First-principles data

hexagonal CdS(0001)A/rhombohedral Ga2O3(0001) by r2SCAN+rVV10 with HSE06 band edges -> ΔEv (film relative to the substrate) 1.46 eV, ΔEc (film relative to the substrate) -0.98 eV
I-42d AgInTe2(001) on P63mc CdS(10-10) by r2SCAN+rVV10 with HSE06 band edges -> ΔEv (film relative to the substrate) 0.62 eV, ΔEc (film relative to the substrate) -0.77 eV
GeSe(100)/Cu3AsS4(010) by r2SCAN+rVV10 with HSE06 band edges -> ΔEv (film relative to the substrate) 0.35 eV, ΔEc (film relative to the substrate) 0.71 eV
C2/m Ga2O3(100) on P-4m2 AlInAs2(001) [zincblende (100)] by r2SCAN+rVV10 with HSE06 band edges -> ΔEv (film relative to the substrate) -3.43 eV, ΔEc (film relative to the substrate) -0.66 eV